Computed values

Task: estimate the r²SCAN+rVV10 result for AgBiSnTe3 (P21/m).
Answer: formation energy -0.2 eV per atom

Task: estimate the DFT-r2SCAN result for AlAg$_{11}$Ca (C2/m).
Answer: formation energy -0.1 eV per atom